Calculated properties

compound; space group; system; functional; remark; electron affinity (EA) [eV]; experimental value
Mo3Se5S; -; sheet; DFT-PBE; doubtful; 4.0; -
alpha-quartz germanium dioxide; P3121; (0001) surface plane, 11.6 Å thick film; HSEsol; -; 4.7; -
WMoS2Se2; Pm; 2D form, 2 layers thick; PBE+D3(BJ); doubtful; 3.5; -
BaS (barium sulfide); P63/mmc; (11-20) surface plane, 4.4 Å thick film; HSE06@PBE; -; 1.9; BaS (cubic, Fm-3m): electron affinity 0.84 eV (800 K)